Simulation summary

Within DFT (PBEsol), rock-salt lanthanum monoarsenide (remark: doubtful) is found to have a density of states N(E) averaged over approximately EF ± 0.2 eV of 0.099 states/eV per atom.